Sb1 Se2 in C2/m
functional: HSE06+SOC
S (undoped, highest-σ direction, 600 K): -656 μV/K
S (undoped, highest-σ direction, 900 K): -494 μV/K
zero-doping Seebeck coefficient at 600 K in the second most conductive principal direction: 246 μV/K
zero-doping Seebeck coefficient at 900 K in the second most conductive principal direction: 236 μV/K
undoped Seebeck coefficient along the third-best conducting direction at 600 K: 31 μV/K
undoped Seebeck coefficient along the third-best conducting direction at 900 K: 43 μV/K

V2O5 in Fdd2, holes
functional: HSE06+SOC
remark: The holes are so heavy that they may hop rather than move in bands, which the calculation assumes
absolute Seebeck coefficient S(T = 900 K) at doping level N = 1e+18 cm⁻³: 863 μV/K
absolute Seebeck coefficient S(T = 900 K) at doping level N = 1e+19 cm⁻³: 664 μV/K
absolute Seebeck coefficient S(T = 900 K) at doping level N = 1e+20 cm⁻³: 466 μV/K
absolute Seebeck coefficient S(T = 900 K) at doping level N = 1e+21 cm⁻³: 266 μV/K

NaCl-type LaN, electron carriers
functional: r2SCAN+SOC
remark: The undoped crystal's own electrons and holes change the coefficient by 10 μV/K or more up to 10¹⁹ per cm³ at 300 K, up to 10²⁰ at 600 K and up to 10²⁰ at 900 K, and the second set's often at heavier doping and lower temperature too. Those values hang on the gap, and on giving electrons and holes the same relaxation time. r2SCAN usually makes a gap too narrow. HSE06 gives these bands a gap of 0.65 eV
absolute Seebeck coefficient S(T = 300 K) at doping level N = 1e+18 cm⁻³: -181 μV/K
absolute Seebeck coefficient S(T = 300 K) at doping level N = 1e+19 cm⁻³: -230 μV/K
absolute Seebeck coefficient S(T = 300 K) at doping level N = 1e+20 cm⁻³: -93 μV/K
absolute Seebeck coefficient S(T = 300 K) at doping level N = 1e+21 cm⁻³: -27 μV/K

stannite Cu2CdGeTe4
functional: r2SCAN+rVV10
copper phonon band centre: 127 cm⁻¹
cadmium phonon band centre: 95 cm⁻¹
germanium phonon band centre: 176 cm⁻¹
tellurium phonon band centre: 116 cm⁻¹